Calculated properties

Crystal  Symmetry  System  Functional  Remark  Heat of solution without zero-point correction [eV]  ZPE-corrected solution energy [eV]
TiSi₂  Cmcm  P interstitial (Pᵢ), kick-out geometry (lowest energy), P in the Si site with the ejected Si nearby, neighbours of P: 2 Si, 6 Ti, host Si moved off lattice positions, P2(g) reference  r2SCAN  not checked against measurements; the lowest interstitial has a host atom off its site, which may take a high barrier to reach; in the undisturbed crystal it would dissolve less, bind to vacancies more strongly and perhaps move faster  3.49  3.52